Computed values

When the (101) surface of BaZn2O3 (Cmcm) is calculated with r2SCAN, the γ$_{surf}$ is 0.89 J/m^2.
When V$_{I}^{×}$ in tetragonal CsAuI$_{2}$Cl (I4/mmm) (in the iodine-rich limit) is calculated with r2SCAN+rVV10, the E$_{f}$ is 1.14 eV.
We ran HSE06 on monoclinic Ca$_{2}$ZnWO$_{6}$ (P2$_{1}$/c) and found that its computed minimum direct energy gap is 4.70 eV.
When rhombohedral V$_{2}$Mo$_{2}$O$_{11}$ (R$\bar{3}$m) is calculated with HSE06, the computed E$_{gap}$ is 1.76 eV.
When C40 tantalum disilicide(21$\bar{3}$1) surface (P6$_{2}$22) is calculated with r2SCAN, the γ$_{surf}$ is 2.28 J/m^2.
When orthorhombic Ge$_{2}$Te$_{2}$S (Fdd2) is calculated with r2SCAN+rVV10, the net magnetic moment μ is 0.00 μB per atom.
When orthorhombic Nb$_{3}$V$_{5}$ (Cmmm) is calculated with r2SCAN, the average volume per atom is 15.2 Å³/atom.
When cubic LuRh$_{3}$C (Pm$\bar{3}$m) is calculated with r2SCAN+rVV10, the shear modulus is 94 GPa and the Young's modulus (Y) is 249 GPa.